Calculated properties

Formula & Symmetry & lab value & Theory & Result \\
\hline
Ca2GaSn & Amm2 & - & DFT (r2SCAN) & heat of formation -0.7 eV/atom \\
Zr2TaC2 & R-3m & - & DFT (r2SCAN) & net spin moment 0.2 Bohr magnetons per atom \\
LiSc2O3 & Cmmm & - & DFT (r2SCAN) & mean atomic volume 10 Å3/atom \\
walstromite (BaCa2Si3O9) & - & density 3.67 g/cm³ (walstromite, given as specific gravity) & DFT (r2SCAN) & mass density 3.71 g/cc; formation energy with respect to competing phases -8 meV/atom; atomisation energy per atom 6.33 eV/atom \\